Calculated properties

With r²SCAN with the RPA's correction, we obtain for the neutral V_Al defect in ordered In0.5Al0.5N (Pna21, #33) an energy of a vacancy of Al with the RPA's correction of 10.39 eV.